DFT results

The Li<sub>i</sub>–Sr<sub>Hf</sub> center in m-hafnium(IV) oxide (charge -1, atom: Li with 5 O at 1.84 to 2.12 Å and 2 Hf at 2.43 to 2.56 Å, part of the defect) was studied in r2SCAN ΔSCF (remark: such values missed their lab check, which had only other elements), where its Li 1s XPS chemical shift vs. Li on the Hf site (q = -3) equals 0.52 eV, its initial-state component of the Li 1s XPS chemical shift, referenced to lithium substituting for hafnium in the -3 charge state equals 1.29 eV and its final-state contribution to the Li 1s core-level shift relative to Li on the Hf site in charge state -3 equals -0.77 eV.
Within HSE06-D3(BJ)//r2SCAN+rVV10, the reaction O-Ta(NMe2)4* + N2H4 → O-Ta(NMe2)3(NHNH2)* + HNMe2 (co-reactant's ligand exchange; following O-H* + Ta(NMe2)5 → O-Ta(NMe2)4* + HNMe2; the grafted Ta is bonded to one O of the surface) on (101)-oriented alpha-cristobalite SiO<sub>2</sub> with a silanol number of 4.9 OH/nm2 (all single silanols) (calculated in a cell of 1.63 square nanometers) (remark: r2SCAN+rVV10 missed its lab check on barriers; a barrierless path may exist; a higher saddle may lie on the way; the saddle covers only a later part of the step) is found to have a forward activation energy E<sub>a</sub> (from the initial state) of 0.02 eV, a transition-state energy relative to the separated reactants of -1.07 eV and an overall activation energy (maximum energy increase from any state to any later state, including desorption) of 0.92 eV.